{"formula": "KLaSiCO6", "sg": "Pmn2_1", "xc": "SevenNet-0 (machine-learned potential)", "remark": "doubtful: the cell and its end members may not have kept one structure", "mixing energy relative to KLaC2O6 and KLaSi2O6 in the Pmn21 structure [meV/atom]": 5.502}